First-principles data

Formula, Symmetry, Method, Result
Cu4Se5S, No. 59, r²SCAN, copper 3d occupation number per atom 9.6; normalized first moment of the occupied Cu 3d projected density of states about EF -2.77 eV; selenium 4p occupation number per atom 4.4; normalized first moment of the occupied Se 4p projected density of states about EF -3.62 eV; sulfur 3p occupation number per atom 4.8; normalized first moment of the occupied S 3p projected density of states about EF -3.69 eV
Sc2Ir3Ge, No. 166, r²SCAN, scandium 3d occupation number per atom 1.8; normalized first moment of the occupied Sc 3d projected density of states about EF -2.47 eV; iridium 5d occupation number per atom 8.1; normalized first moment of the occupied Ir 5d projected density of states about EF -3.08 eV; germanium 4s occupation number per atom 1.4; normalized first moment of the occupied Ge 4s projected density of states about EF -10.17 eV
Cs2RbWF6, No. 225, r²SCAN+U, fluorine 2p occupation number per atom 5.7; occupied F 2p band centre relative to the VBM -4.86 eV
Tl2BaIrO6, No. 31, r²SCAN, iridium 5d occupation number per atom 6.3; normalized first moment of the occupied Ir 5d projected density of states about EF -4.10 eV; oxygen 2p occupation number per atom 4.9; normalized first moment of the occupied O 2p projected density of states about EF -3.61 eV
Hg(PF6)Br, No. 1, r²SCAN+rVV10, fluorine 2p occupation number per atom 5.6; occupied F 2p band centre relative to the VBM -3.72 eV
CaMg2In8, No. 12, r²SCAN, indium 5s occupation number per atom 1.3; normalized first moment of the occupied In 5s projected density of states about EF -4.94 eV; indium 5p occupation number per atom 2.1; normalized first moment of the occupied In 5p projected density of states about EF -3.16 eV
La2CeNiPt2Sn3, Amm2, r²SCAN, cerium 4f occupation number per atom 1.2; normalized first moment of the occupied Ce 4f projected density of states about EF -0.43 eV; nickel 3d occupation number per atom 8.9; normalized first moment of the occupied Ni 3d projected density of states about EF -2.00 eV; platinum 5d occupation number per atom 8.9; normalized first moment of the occupied Pt 5d projected density of states about EF -3.59 eV
ZrTiMo14, No. 65, r²SCAN, zirconium 4d occupation number per atom 3.2; normalized first moment of the occupied Zr 4d projected density of states about EF -2.19 eV; titanium 3d occupation number per atom 2.8; normalized first moment of the occupied Ti 3d projected density of states about EF -1.65 eV; molybdenum 4d occupation number per atom 5.2; normalized first moment of the occupied Mo 4d projected density of states about EF -2.63 eV
Ba3Sr6Zn, P-3m1, r²SCAN, barium 5p occupation number per atom 6.0; normalized first moment of the occupied Ba 5p projected density of states about EF -14.66 eV; zinc 3d occupation number per atom 10; normalized first moment of the occupied Zn 3d projected density of states about EF -7.38 eV
Ba4GeSiS8, Pmc21, r²SCAN+rVV10, barium 5p occupation number per atom 6.0; occupied Ba 5p band centre relative to the VBM -12.05 eV; germanium 4s occupation number per atom 1.1; occupied Ge 4s band centre relative to the VBM -10.09 eV; germanium 4p occupation number per atom 2.3; silicon 3p occupation number per atom 2.3
ZnMn2F6, No. 58, r²SCAN+U, zinc 3d occupation number per atom 10; occupied Zn 3d band centre relative to the VBM -4.39 eV; manganese 3d occupation number per atom 5.1; occupied Mn 3d band centre relative to the VBM -1.55 eV; fluorine 2p occupation number per atom 5.8; occupied F 2p band centre relative to the VBM -4.26 eV
Cs6UO6, R-3, r²SCAN+rVV10, oxygen 2p occupation number per atom 5.0; occupied O 2p band centre relative to the VBM -1.24 eV
Nb2Ni2Au, No. 127, r²SCAN, niobium 4d occupation number per atom 4.4; normalized first moment of the occupied Nb 4d projected density of states about EF -2.74 eV; nickel 3d occupation number per atom 8.7; normalized first moment of the occupied Ni 3d projected density of states about EF -2.68 eV; gold 5d occupation number per atom 9.5; normalized first moment of the occupied Au 5d projected density of states about EF -5.32 eV
C17H14FIO2S, P-1, r²SCAN+rVV10, sulfur 3p occupation number per atom 2.7; occupied S 3p band centre relative to the VBM -5.16 eV; iodine 5p occupation number per atom 4.9; occupied I 5p band centre relative to the VBM -1.68 eV; fluorine 2p occupation number per atom 5.2; occupied F 2p band centre relative to the VBM -6.27 eV
FeZr2F11, No. 72, r²SCAN+U, iron 3d occupation number per atom 5.5; occupied Fe 3d band centre relative to the VBM -5.30 eV; zirconium 4d occupation number per atom 1.5; occupied Zr 4d band centre relative to the VBM -2.91 eV; fluorine 2p occupation number per atom 5.6; occupied F 2p band centre relative to the VBM -1.71 eV
RbLi2(NH2)3, No. 63, r²SCAN+rVV10, rubidium 4p occupation number per atom 6.0; occupied Rb 4p band centre relative to the VBM -10.95 eV; nitrogen 2p occupation number per atom 4.5; occupied N 2p band centre relative to the VBM -3.01 eV; hydrogen 1s occupation number per atom 0.4; occupied H 1s band centre relative to the VBM -6.16 eV
Sr5Al2Sb6, No. 55, r²SCAN+rVV10, aluminum 3p occupation number per atom 2.0; antimony 5s occupation number per atom 1.7; occupied Sb 5s band centre relative to the VBM -9.03 eV; antimony 5p occupation number per atom 4.3; occupied Sb 5p band centre relative to the VBM -2.03 eV
Ce6OsBr10, No. 2, r²SCAN+U, bromine 4p occupation number per atom 5.3; occupied Br 4p band centre relative to the VBM -4.87 eV
Li2HfBr6, No. 163, r²SCAN+rVV10, hafnium 5d occupation number per atom 2.5; bromine 4p occupation number per atom 5.4; occupied Br 4p band centre relative to the VBM -1.54 eV
K2UBr6, P-31m, r²SCAN+rVV10, potassium 3p occupation number per atom 6.0; occupied K 3p band centre relative to the VBM -13.13 eV; uranium 6d occupation number per atom 2.2; uranium 5f occupation number per atom 2.8; occupied U 5f band centre relative to the VBM -0.79 eV; bromine 4p occupation number per atom 5.4
C38H20F12N4O4Pd2, No. 2, r²SCAN+rVV10, carbon 2p occupation number per atom 2.5; occupied C 2p band centre relative to the VBM -6.13 eV; oxygen 2p occupation number per atom 4.5; occupied O 2p band centre relative to the VBM -6.23 eV; fluorine 2p occupation number per atom 4.9; occupied F 2p band centre relative to the VBM -7.65 eV
Sr2PdAu3, No. 25, r²SCAN, palladium 4d occupation number per atom 9.6; normalized first moment of the occupied Pd 4d projected density of states about EF -2.24 eV; gold 5d occupation number per atom 9.8; normalized first moment of the occupied Au 5d projected density of states about EF -4.39 eV
CaPtIn, No. 189, r²SCAN, platinum 5d occupation number per atom 9.3; normalized first moment of the occupied Pt 5d projected density of states about EF -3.14 eV; indium 5s occupation number per atom 1.4; normalized first moment of the occupied In 5s projected density of states about EF -5.65 eV; indium 5p occupation number per atom 2.4; normalized first moment of the occupied In 5p projected density of states about EF -2.86 eV
Y2IrPtIn4, No. 38, r²SCAN, indium 5s occupation number per atom 1.1; normalized first moment of the occupied In 5s projected density of states about EF -6.14 eV; indium 5p occupation number per atom 2.2; normalized first moment of the occupied In 5p projected density of states about EF -3.07 eV
PbBi2CdO6, No. 146, r²SCAN, lead 6s occupation number per atom 1.0; occupied Pb 6s band centre relative to the VBM -7.12 eV; lead 6p occupation number per atom 0.9; occupied Pb 6p band centre relative to the VBM -3.56 eV; bismuth 6s occupation number per atom 1.8; occupied Bi 6s band centre relative to the VBM -8.22 eV
Nb4Sn2CN, No. 164, r²SCAN, carbon 2p occupation number per atom 3.2; normalized first moment of the occupied C 2p projected density of states about EF -4.72 eV; nitrogen 2p occupation number per atom 4.0; normalized first moment of the occupied N 2p projected density of states about EF -6.56 eV
ScZr2As3, No. 12, r²SCAN, scandium 3d occupation number per atom 1.8; normalized first moment of the occupied Sc 3d projected density of states about EF -2.71 eV; zirconium 4d occupation number per atom 3.0; normalized first moment of the occupied Zr 4d projected density of states about EF -2.89 eV; arsenic 4s occupation number per atom 1.6; normalized first moment of the occupied As 4s projected density of states about EF -11.32 eV
half-Heusler ErNiSb, No. 216, r²SCAN, erbium 5d occupation number per atom 2.3; occupied Er 5d band centre relative to the VBM -2.76 eV; nickel 3d occupation number per atom 8.9; occupied Ni 3d band centre relative to the VBM -1.89 eV; antimony 5s occupation number per atom 1.5; occupied Sb 5s band centre relative to the VBM -10.06 eV
Ca2Zn3, Cmcm, r²SCAN, zinc 3d occupation number per atom 10; normalized first moment of the occupied Zn 3d projected density of states about EF -7.32 eV
CsSb2Cl7, No. 2, r²SCAN+rVV10, cesium 5p occupation number per atom 6.0; occupied Cs 5p band centre relative to the VBM -6.30 eV; antimony 5s occupation number per atom 1.9; occupied Sb 5s band centre relative to the VBM -6.97 eV; antimony 5p occupation number per atom 2.0; chlorine 3p occupation number per atom 5.5
Pb2NiTeO6, No. 225, r²SCAN+U, tellurium 5s occupation number per atom 0.7; occupied Te 5s band centre relative to the VBM -9.49 eV; tellurium 5p occupation number per atom 1.2; occupied Te 5p band centre relative to the VBM -5.60 eV; oxygen 2p occupation number per atom 5.1; occupied O 2p band centre relative to the VBM -2.26 eV
CsSn, No. 218, r²SCAN, cesium 5p occupation number per atom 6.0; occupied Cs 5p band centre relative to the VBM -9.79 eV; tin 5s occupation number per atom 1.6; occupied Sn 5s band centre relative to the VBM -5.97 eV; tin 5p occupation number per atom 3.0; occupied Sn 5p band centre relative to the VBM -1.14 eV